First-principles data

formula & case & theory & remark & nearest-neighbour distance d$_{NN}$ of Al (neighbour: S), charge -1 [Å] \\
\hline
cubic ZnS & aluminum interstitial defect & DFT-r2SCAN & this charge state isn't settled & 2.24 \\